Calculated properties

Formula & Theory & Remark & Reaction enthalpy at 298 K [kJ/mol] \\
\hline
gas-phase reaction RhCl(CO)2 + H2 → RhH(CO)2 + HCl & ωB97M(2)//PBE0-D3(BJ) & not checked against measurements & 81.0 \\